Calculated properties

Task: estimate the AMSET (r2SCAN's bands fitted to HSE06's, with spin-orbit coupling) result for Be2PdS3 (P-4m2).
Answer: S (AMSET, p = 10¹⁹ cm⁻³, T = 300 K) 354 μV/K, AMSET electrical conductivity at 300 K for a hole concentration of 10¹⁹ cm⁻³ 33 S/cm, AMSET-calculated mobility at 300 K for a hole concentration of 10¹⁹ cm⁻³ 21 cm²/(V s) and POP share of the total hole scattering rate at 300 K (pure crystal) 96 %

Task: estimate the AMSET in r2SCAN with spin-orbit coupling result for AgCl (No. 194) (temperature: 300, carriers: holes, doping: 19).
Answer: S (AMSET, p = 10¹⁹ cm⁻³, T = 300 K) 362 μV/K

Task: estimate the AMSET (r2SCAN's bands fitted to HSE06's, with spin-orbit coupling) result for Al₂ZnAs₄ (No. 33) (temperature: 300, bands: hse06, carriers: holes, doping: 19).
Answer: S (AMSET, p = 10¹⁹ cm⁻³, T = 300 K) 277 μV/K

Task: estimate the AMSET (r2SCAN's bands fitted to HSE06's, with spin-orbit coupling) result for BiTlCs₂Br₆ (No. 14) (temperature: 300, bands: hse06, carriers: holes, doping: 19).
Answer: S (AMSET, p = 10¹⁹ cm⁻³, T = 300 K) 135 μV/K

Q: What does AMSET (r2SCAN's bands fitted to HSE06's, with spin-orbit coupling) give for CuGaSeS (I212121)?
A: The S (AMSET, p = 10¹⁹ cm⁻³, T = 300 K) is 303 μV/K, the AMSET-calculated p-type mobility at 300 K along the axis with the second-highest mobility is 71 cm²/(V s), the hole POP scattering rate at 300 K (undoped crystal) is 31.4 per ps and the POP share of the total hole scattering rate at 300 K (pure crystal) is 96 %.

Q: What does AMSET (r2SCAN's bands fitted to HSE06's, with spin-orbit coupling) give for Pd₃Rb₂S₄ (No. 70)?
A: The S (AMSET, p = 10¹⁹ cm⁻³, T = 300 K) is 491 μV/K, the AMSET electrical conductivity at 300 K for a hole concentration of 10¹⁹ cm⁻³ is 7 S/cm, the AMSET-calculated mobility at 300 K for a hole concentration of 10¹⁹ cm⁻³ is 4 cm²/(V s) and the POP share of the total hole scattering rate at 300 K (pure crystal) is 99 %.

Q: What does AMSET (r2SCAN's bands fitted to HSE06's, with spin-orbit coupling) give for GaAlS2 (P3m1) (temperature: 300, bands: hse06, carriers: holes, doping: 19)?
A: The S (AMSET, p = 10¹⁹ cm⁻³, T = 300 K) is 308 μV/K, the maximum p-type power factor at 300 K from AMSET is 8.9 μW/(cm K²) and the p-type zT_max at 300 K for an assumed κ_lat is 0.23.